Computed values

We ran PET-MAD-S 1.6 (machine-learned potential) on Cd2 Hg1 Mg1 S4 in Pm and found that its E_f is -0.89 eV per atom.